Q: What does LAK on r2SCAN geometries give for an O atom (bonded to 1 In, 2 Ga and 1 Zn; 3.53 Å from the defect) at interstitial H (charge -1; as a hydroxyl; nearest metals Zn at 2.5 Å, Ga at 2.7 Å, Ga at 2.8 Å, Zn at 2.8 Å and In at 2.9 Å) in a-InGaZnO4 cooled at a rate of 3 × 10¹² K/s (remark: such values missed their lab check; a learned potential made the glass; metals trap two of the electrons, and in HSE06 such forms are almost never as stable as charge +1)?
A: The ¹⁷O quadrupole coupling C_Q (eQV_zz/h) is 2.92 MHz.

Task: estimate the r2SCAN with semicore states result for an O atom (bonded to 2 In and 2 Ga at 1.86 to 2.49 Å) in In-Ga-Zn oxide (amorphous, 3:2:1 metal atomic ratio) (defect-free, melt-quenched sample 1) (remark: such values missed their lab check; a learned potential made the glass; the sign means little, as η is near 1).
Answer: ¹⁷O quadrupole coupling C_Q (eQV_zz/h) -3.12 MHz

Task: estimate the r2SCAN with semicore states result for an O atom (bonded to 3 In at 2.09 to 2.22 Å) in In-Ga-Zn oxide (amorphous, 2:1:1 metal atomic ratio) (defect-free, melt-quenched sample 5) (remark: such values missed their lab check; a learned potential made the glass).
Answer: ¹⁷O quadrupole coupling C_Q (eQV_zz/h) 3.80 MHz

Q: What does r2SCAN with semicore states give for an O atom (bonded to 1 In, 1 Ga and 1 Zn at 1.85 to 2.13 Å) in amorphous In-Ga-Zn oxide (In:Ga:Zn = 5:1:3) (defect-free, quenched sample 1) (remark: such values missed their lab check; a learned potential made the glass)?
A: The ¹⁷O quadrupole coupling C_Q (eQV_zz/h) is 4.41 MHz.

Q: What does r²SCAN give for an O atom (bonded to 1 Ga and 3 Zn; to 1 Ga and 2 Zn without the defect; 3.20 Å from the defect) at interstitial H (charge +1; as a hydroxyl; nearest metals Zn at 2.4 Å, Zn at 2.4 Å, Zn at 2.5 Å, Zn at 2.7 Å and Zn at 2.8 Å) in In-Ga-Zn oxide (amorphous, 1:1:4 metal atomic ratio) (remark: such values missed their lab check; a learned potential made the glass)?
A: The ¹⁷O quadrupole coupling C_Q (eQV_zz/h) is -3.40 MHz and the quadrupolar asymmetry parameter ηQ is 0.84.

Q: What does r2SCAN with semicore states give for an O atom (bonded to 1 Ga and 2 Zn at 1.84 to 1.94 Å) (the higher in coupling of 2 such) in In-Ga-Zn oxide (amorphous, 1:1:2 metal atomic ratio) (defect-free, melt-quenched sample 6) (remark: such values missed their lab check; a learned potential made the glass)?
A: The ¹⁷O quadrupole coupling C_Q (eQV_zz/h) is 5.45 MHz.

Q: What does r²SCAN give for an O atom (bonded to 2 In and 2 Ga; 2.59 Å from the defect) at an O vacancy holding one H (charge +1; as H on metal; the missing O was bonded to 3 In and 1 Ga; nearest metals In at 2.2 Å, In at 2.3 Å, Zn at 2.8 Å, In at 2.8 Å and Ga at 3.3 Å) in In-Ga-Zn oxide (amorphous, 4:1:1 metal atomic ratio) (remark: such values missed their lab check; a learned potential made the glass)?
A: The ¹⁷O quadrupole coupling C_Q (eQV_zz/h) is -2.48 MHz and the quadrupolar asymmetry parameter ηQ is 0.43.

Task: estimate the HSE06 on r2SCAN geometries result for an O atom (bonded to 3 Ga; 2.86 Å from the defect) at an O vacancy holding one H (charge -1; as H on metal; the missing O was bonded to 2 In and 2 Zn; nearest metals Zn at 2.0 Å, In at 2.3 Å, In at 2.4 Å, Ga at 2.5 Å and Zn at 2.6 Å) in In-Ga-Zn oxide (amorphous, 3:1:1 metal atomic ratio) (remark: such values missed their lab check; a learned potential made the glass; it may ionize in a larger cell; metals trap two of the electrons, and in HSE06 such forms are almost never as stable as charge +1).
Answer: ¹⁷O quadrupole coupling C_Q (eQV_zz/h) 5.70 MHz

Q: What does HSE06 on r2SCAN geometries give for an O atom (bonded to 2 In and 2 Zn at 1.93 to 2.32 Å) in In-Ga-Zn oxide (amorphous, 5:1:6 metal atomic ratio) (defect-free, melt-quenched sample 4) (remark: such values missed their lab check; a learned potential made the glass)?
A: The ¹⁷O quadrupole coupling C_Q (eQV_zz/h) is 2.90 MHz.

Q: What does r²SCAN give for an O atom (bonded to 3 Ga; 3.72 Å from the defect) at interstitial H (charge +1; as a hydroxyl; nearest metals In at 2.4 Å, Ga at 2.5 Å, In at 2.6 Å, Ga at 3.0 Å and Ga at 3.4 Å) in a-In-Ga-O (cation ratio In:Ga = 1:5) (remark: such values missed their lab check; a learned potential made the glass)?
A: The ¹⁷O quadrupole coupling C_Q (eQV_zz/h) is 3.90 MHz and the quadrupolar asymmetry parameter ηQ is 0.88.

Task: estimate the r²SCAN result for an O atom (bonded to 1 In and 2 Ga; 3.08 Å from the defect) at an O vacancy (charge +2; the missing O was bonded to 1 In and 2 Ga; nearest metals Ga at 1.7 Å, Ga at 1.9 Å, In at 2.2 Å, In at 3.2 Å and Ga at 3.5 Å) in a-In-Ga-O (cation ratio In:Ga = 1:2) (remark: such values missed their lab check; a learned potential made the glass).
Answer: ¹⁷O quadrupole coupling C_Q (eQV_zz/h) 4.99 MHz and quadrupolar asymmetry parameter ηQ 0.55

Q: What does LAK on r2SCAN geometries give for an O atom (bonded to 1 Ga and 3 Zn; 3.31 Å from the defect) at an O vacancy (charge +2; the missing O was bonded to 2 In and 1 Zn; nearest metals In at 2.1 Å, In at 2.4 Å, Zn at 2.7 Å, Ga at 3.1 Å and Zn at 3.4 Å) in In-Ga-Zn oxide (amorphous, 2:1:2 metal atomic ratio) (remark: such values missed their lab check; a learned potential made the glass)?
A: The ¹⁷O quadrupole coupling C_Q (eQV_zz/h) is -1.36 MHz.

Task: estimate the HSE06 on r2SCAN geometries result for an O atom (bonded to 2 In and 2 Ga; 2.85 Å from the defect) at an O vacancy holding one H (charge -1; as H on metal; the missing O was bonded to 3 In and 1 Zn; nearest metals In at 2.2 Å, In at 2.2 Å, Zn at 2.3 Å, In at 2.3 Å and Ga at 3.2 Å) in amorphous In-Ga-Zn oxide (In:Ga:Zn = 4:2:3) (remark: such values missed their lab check; a learned potential made the glass; it may ionize in a larger cell; metals trap two of the electrons, and in HSE06 such forms are almost never as stable as charge +1).
Answer: ¹⁷O quadrupole coupling C_Q (eQV_zz/h) 3.16 MHz

Task: estimate the r²SCAN result for an O atom (bonded to 2 In and 2 Ga; 3.06 Å from the defect) at an O vacancy (charge 0; the missing O was bonded to 2 In and 1 Ga; nearest metals Ga at 1.6 Å, In at 2.2 Å, In at 2.6 Å, Ga at 3.0 Å and In at 3.6 Å) in amorphous In-Ga oxide (In:Ga = 3:1) (remark: such values missed their lab check; a learned potential made the glass).
Answer: ¹⁷O quadrupole coupling C_Q (eQV_zz/h) -2.60 MHz and quadrupolar asymmetry parameter ηQ 0.47

Q: What does LAK on r2SCAN geometries give for an O atom (bonded to 3 Ga; 2.66 Å from the defect) at an O vacancy holding one H (charge +1; as H on metal; the missing O was bonded to 4 Ga; nearest metals Ga at 1.8 Å, Ga at 2.1 Å, Ga at 2.2 Å, Ga at 2.3 Å and Ga at 3.4 Å) in amorphous Ga2O3 (a-Ga2O3) (remark: such values missed their lab check; a learned potential made the glass)?
A: The ¹⁷O quadrupole coupling C_Q (eQV_zz/h) is 5.12 MHz.

Task: estimate the r²SCAN result for an O atom (bonded to 4 In at 2.15 to 2.60 Å) in amorphous In2O3 (a-In2O3) (defect-free, melt-quenched sample 1) (remark: such values missed their lab check; a learned potential made the glass).
Answer: ¹⁷O quadrupole coupling C_Q (eQV_zz/h) 3.40 MHz and quadrupolar asymmetry parameter ηQ 0.75

Q: What does HSE06 on r2SCAN geometries give for an O atom (bonded to 1 Ga and 2 Zn; 3.38 Å from the defect) at an O vacancy (charge +2; the missing O was bonded to 2 Ga and 1 Zn; nearest metals Zn at 2.6 Å, Ga at 2.9 Å, Ga at 3.0 Å, Ga at 3.1 Å and Ga at 3.2 Å) in a-Ga-Zn-O (cation ratio Ga:Zn = 2:1) (remark: such values missed their lab check; a learned potential made the glass)?
A: The ¹⁷O quadrupole coupling C_Q (eQV_zz/h) is 4.89 MHz.

Task: estimate the LAK on r2SCAN geometries result for an O atom (bonded to 1 Ga and 3 Zn; 3.93 Å from the defect) at interstitial H (charge +1; as a hydroxyl; nearest metals Ga at 2.4 Å, Zn at 2.4 Å, Zn at 2.6 Å, Ga at 3.2 Å and Zn at 3.4 Å) in In-Ga-Zn oxide (amorphous, 1:3:6 metal atomic ratio) (remark: such values missed their lab check; a learned potential made the glass).
Answer: ¹⁷O quadrupole coupling C_Q (eQV_zz/h) -2.35 MHz

Q: What does r²SCAN give for an O atom (bonded to 1 In and 2 Ga; 2.03 Å from the defect) at an O vacancy (charge +2; the missing O was bonded to 1 In and 2 Ga; nearest metals Ga at 1.7 Å, Ga at 2.1 Å, In at 2.8 Å, Zn at 3.0 Å and Ga at 3.4 Å) in amorphous In-Ga-Zn oxide (In:Ga:Zn = 1:4:1) (remark: such values missed their lab check; a learned potential made the glass)?
A: The ¹⁷O quadrupole coupling C_Q (eQV_zz/h) is 4.76 MHz and the quadrupolar asymmetry parameter ηQ is 0.59.

Task: estimate the LAK on r2SCAN geometries result for an O atom (bonded to 3 In and 1 Ga at 1.94 to 2.36 Å) in In-Ga-Zn oxide (amorphous, 2:2:1 metal atomic ratio) (defect-free, melt-quenched sample 1) (remark: such values missed their lab check; a learned potential made the glass).
Answer: ¹⁷O quadrupole coupling C_Q (eQV_zz/h) 2.72 MHz

Q: What does LAK on r2SCAN geometries give for an O atom (neighbours Ga at 1.83 Å (which has 4 O), In at 2.05 Å (5 O), In at 2.19 Å (6 O); 2.9 Å from the defect) at an O vacancy (charge 0; the missing O was bonded to 3 In; nearest metals In at 1.7 Å, In at 1.9 Å, In at 2.6 Å, Ga at 3.4 Å and Ga at 3.5 Å) in a-In-Ga-O (cation ratio In:Ga = 1:1) (remark: such values missed their lab check; a learned potential made the glass)?
A: The ¹⁷O quadrupole coupling C_Q (eQV_zz/h) is 4.36 MHz and the quadrupolar asymmetry parameter ηQ is 0.56.

Task: estimate the r²SCAN result for an O atom (bonded to 3 In and 1 Zn; 3.20 Å from the defect) at an O vacancy (charge +2; the missing O was bonded to 3 In; nearest metals In at 1.9 Å, In at 2.2 Å, In at 2.6 Å, In at 3.5 Å and In at 3.7 Å) in amorphous In-Ga-Zn oxide (In:Ga:Zn = 10:1:1) (remark: such values missed their lab check; a learned potential made the glass; the structure isn't a minimum in HSE06; includes a lasting rearrangement of the glass).
Answer: ¹⁷O quadrupole coupling C_Q (eQV_zz/h) -2.97 MHz and quadrupolar asymmetry parameter ηQ 0.76

Task: estimate the HSE06 on r2SCAN geometries result for an O atom (bonded to 1 In and 3 Zn at 1.96 to 2.43 Å) in a-In-Zn-O (cation ratio In:Zn = 1:3) (defect-free, melt-quenched sample 3) (remark: such values missed their lab check; a learned potential made the glass; the sign means little, as η is near 1).
Answer: ¹⁷O quadrupole coupling C_Q (eQV_zz/h) -3.76 MHz

Task: estimate the LAK on r2SCAN geometries result for an O atom (bonded to 4 Ga; to 3 Ga without the defect; 2.88 Å from the defect) at an O vacancy holding one H (charge -1; as H on metal; the missing O was bonded to 3 Ga; nearest metals Ga at 1.3 Å, Ga at 2.0 Å, Ga at 2.4 Å, Ga at 3.0 Å and Ga at 3.5 Å) in amorphous Ga-Zn oxide (Ga:Zn = 5:1) (remark: such values missed their lab check; a learned potential made the glass; metals trap two of the electrons, and in HSE06 such forms are almost never as stable as charge +1).
Answer: ¹⁷O quadrupole coupling C_Q (eQV_zz/h) 4.46 MHz